{"formula": "SrZn2As2(10-11) on top of CuInS2(101)", "xc": "r²SCAN+rVV10 with HSE06 band edges", "valence band offset of SrZn2As2 with respect to CuInS2 [eV]": 1.05, "conduction band offset of SrZn2As2 with respect to CuInS2 [eV]": 0.945}
{"formula": "F-43m ZnS(110) on Immm Rb2PtS2(013), fit 3", "xc": "r²SCAN+rVV10 with HSE06 band edges", "valence band offset of ZnS with respect to Rb2PtS2 [eV]": -1.68, "conduction band offset of ZnS with respect to Rb2PtS2 [eV]": -0.688}
{"formula": "Fm-3m BaF2(110) on P63mc BeO(11-20)", "xc": "r²SCAN+rVV10 with HSE06 band edges", "valence band offset of BaF2 with respect to BeO [eV]": -1.61, "conduction band offset of BaF2 with respect to BeO [eV]": -2.37}
{"formula": "R-3m CuAlO2(01-12) on Pm-3m SrTiO3(110)", "xc": "r²SCAN+rVV10 with HSE06 band edges", "valence band offset of CuAlO2 with respect to SrTiO3 [eV]": 1.97, "conduction band offset of CuAlO2 with respect to SrTiO3 [eV]": 2.13}
{"formula": "Fm-3m HgF2(100) on I4/mmm Sr2TiO4(001)", "xc": "r²SCAN+rVV10 with HSE06 band edges", "valence band offset of HgF2 with respect to Sr2TiO4 [eV]": 0.271, "conduction band offset of HgF2 with respect to Sr2TiO4 [eV]": -0.778}
{"formula": "hexagonal BN(0001) on top of SiGe(110)", "xc": "r²SCAN+rVV10 with HSE06 band edges", "valence band offset of BN with respect to SiGe [eV]": -2.23, "conduction band offset of BN with respect to SiGe [eV]": 2.28}
{"formula": "HgI2(001) on top of CsPbF3(100)", "xc": "r²SCAN+rVV10 with HSE06 band edges", "valence band offset of HgI2 with respect to CsPbF3 [eV]": -2.15, "conduction band offset of HgI2 with respect to CsPbF3 [eV]": -3.14}
{"formula": "MoO3(100) on top of GaGeTe(0001)", "xc": "r²SCAN+rVV10 with HSE06 band edges", "valence band offset of MoO3 with respect to GaGeTe [eV]": -3.67, "conduction band offset of MoO3 with respect to GaGeTe [eV]": -1.27}
{"formula": "Fd-3m ZnRh2O4(110) on Imma Zn2SnO4(010) [spinel (110)], fit 2", "xc": "r²SCAN+rVV10 with HSE06 band edges", "valence band offset of ZnRh2O4 with respect to Zn2SnO4 [eV]": 0.315, "conduction band offset of ZnRh2O4 with respect to Zn2SnO4 [eV]": 0.434}
{"formula": "CaCO3(10-14) on top of FeSi2(010)", "xc": "r²SCAN+rVV10 with HSE06 band edges", "valence band offset of CaCO3 with respect to FeSi2 [eV]": -3.16, "conduction band offset of CaCO3 with respect to FeSi2 [eV]": 2.35}
{"formula": "InP(110) on top of RbH(100), coincidence cell 3", "xc": "r²SCAN+rVV10 with HSE06 band edges", "valence band offset of InP with respect to RbH [eV]": 1.39, "conduction band offset of InP with respect to RbH [eV]": -1.13}
{"formula": "BiOCl(001) on top of As2O5(100)", "xc": "r²SCAN+rVV10 with HSE06 band edges", "valence band offset of BiOCl with respect to As2O5 [eV]": 0.362, "conduction band offset of BiOCl with respect to As2O5 [eV]": -0.0646}
{"formula": "Ag2BaSnS4(001) on top of Rb2PbCl6(100)", "xc": "r²SCAN+rVV10 with HSE06 band edges", "valence band offset of Ag2BaSnS4 with respect to Rb2PbCl6 [eV]": 2.01, "conduction band offset of Ag2BaSnS4 with respect to Rb2PbCl6 [eV]": 1.05}
{"formula": "P-3m1 SnS2(0001) on R-3m Bi2Se3(0001)", "xc": "r²SCAN+rVV10 with HSE06 band edges", "valence band offset of SnS2 with respect to Bi2Se3 [eV]": -1.37, "conduction band offset of SnS2 with respect to Bi2Se3 [eV]": 0.692}
{"formula": "Sm2O2Te(103) on top of CsF(110)", "xc": "r²SCAN+rVV10 with HSE06 band edges", "remark": "4f levels left out", "valence band offset of Sm2O2Te with respect to CsF [eV]": 5.23, "conduction band offset of Sm2O2Te with respect to CsF [eV]": -0.0913}
{"formula": "GaS(0001) on top of AlNbO4(001)", "xc": "r²SCAN+rVV10 with HSE06 band edges", "valence band offset of GaS with respect to AlNbO4 [eV]": 2.08, "conduction band offset of GaS with respect to AlNbO4 [eV]": -0.757}
{"formula": "Fm-3m RbF(100) on P21/c HfO2(111)", "xc": "r²SCAN+rVV10 with HSE06 band edges", "valence band offset of RbF with respect to HfO2 [eV]": -2.13, "conduction band offset of RbF with respect to HfO2 [eV]": -0.0518}
{"formula": "LaOF(001) on top of YSF(10-10), coincidence cell 2", "xc": "r²SCAN+rVV10 with HSE06 band edges", "valence band offset of LaOF with respect to YSF [eV]": -0.946, "conduction band offset of LaOF with respect to YSF [eV]": 1.91}
{"formula": "NiWO4(010) on top of ZnWO4(010), coincidence cell 2", "xc": "r²SCAN+rVV10 with HSE06 band edges", "valence band offset of NiWO4 with respect to ZnWO4 [eV]": 0.700, "conduction band offset of NiWO4 with respect to ZnWO4 [eV]": 0.239}
{"formula": "P3221 SiO2(10-10) on F-43m ZnSe(110)", "xc": "r²SCAN+rVV10 with HSE06 band edges", "valence band offset of SiO2 with respect to ZnSe [eV]": -3.06, "conduction band offset of SiO2 with respect to ZnSe [eV]": 2.46}
{"formula": "BaGeF6(10-10) on top of BaSiF6(10-10), coincidence cell 2", "xc": "r²SCAN+rVV10 with HSE06 band edges", "valence band offset of BaGeF6 with respect to BaSiF6 [eV]": -0.137, "conduction band offset of BaGeF6 with respect to BaSiF6 [eV]": -1.90}
{"formula": "CeO2(110) on top of SrTiO3(110)", "xc": "r²SCAN+rVV10 with HSE06 band edges", "valence band offset of CeO2 with respect to SrTiO3 [eV]": -0.0102, "conduction band offset of CeO2 with respect to SrTiO3 [eV]": 0.132}
{"formula": "PbS(110) on top of RbO(001)", "xc": "r²SCAN+rVV10 with HSE06 band edges", "valence band offset of PbS with respect to RbO [eV]": -0.0645, "conduction band offset of PbS with respect to RbO [eV]": -3.12}
{"formula": "TiO2(112) (I41/amd) on top of Bi2S3(100)", "xc": "r²SCAN+rVV10 with HSE06 band edges", "valence band offset of TiO2 with respect to Bi2S3 [eV]": -2.18, "conduction band offset of TiO2 with respect to Bi2S3 [eV]": -0.209}
{"formula": "RbF(100) on top of Ca3WO6(001)", "xc": "r²SCAN+rVV10 with HSE06 band edges", "valence band offset of RbF with respect to Ca3WO6 [eV]": -2.54, "conduction band offset of RbF with respect to Ca3WO6 [eV]": 0.583}
{"formula": "R-3c AlF3(0001) on R-3 ZnPtF6(01-12)", "xc": "r²SCAN+rVV10 with HSE06 band edges", "valence band offset of AlF3 with respect to ZnPtF6 [eV]": -2.35, "conduction band offset of AlF3 with respect to ZnPtF6 [eV]": 4.13}
{"formula": "I41/a SrWO4(001) on Pm-3m SrTiO3(100)", "xc": "r²SCAN+rVV10 with HSE06 band edges", "valence band offset of SrWO4 with respect to SrTiO3 [eV]": -1.98, "conduction band offset of SrWO4 with respect to SrTiO3 [eV]": 0.635}
{"formula": "Li2O(111) on top of Te2O5(001)", "xc": "r²SCAN+rVV10 with HSE06 band edges", "valence band offset of Li2O with respect to Te2O5 [eV]": 2.33, "conduction band offset of Li2O with respect to Te2O5 [eV]": 5.66}
{"formula": "Fmmm Cs2P3(111) on F-43m AlSb(110)", "xc": "r²SCAN+rVV10 with HSE06 band edges", "valence band offset of Cs2P3 with respect to AlSb [eV]": -0.136, "conduction band offset of Cs2P3 with respect to AlSb [eV]": -0.301}
{"formula": "R-3m RbDyO2(0001) on P63/mmc BN(0001)", "xc": "r²SCAN+rVV10 with HSE06 band edges", "remark": "4f levels left out", "valence band offset of RbDyO2 with respect to BN [eV]": 4.51, "conduction band offset of RbDyO2 with respect to BN [eV]": 4.03}
{"formula": "BAs(110) on top of Sc2O3(100), coincidence cell 2", "xc": "r²SCAN+rVV10 with HSE06 band edges", "valence band offset of BAs with respect to Sc2O3 [eV]": 3.49, "conduction band offset of BAs with respect to Sc2O3 [eV]": -0.442}
{"formula": "Fm-3m KCl(100) on F-43m SiC(100)", "xc": "r²SCAN+rVV10 with HSE06 band edges", "valence band offset of KCl with respect to SiC [eV]": -4.23, "conduction band offset of KCl with respect to SiC [eV]": 0.140}